DFT results

crystal	system	theory	remark	oxygen-17 quadrupolar coupling C_Q [MHz]
underdense amorphous InGaZnO4 of density 5.24 g/cm³	O atom (bonded to 1 In, 1 Ga and 1 Zn at 1.85 to 2.07 Å), quenched sample no. 2, free of defects	r²SCAN with semicore states	such values missed their lab check; a learned potential made the glass	4.40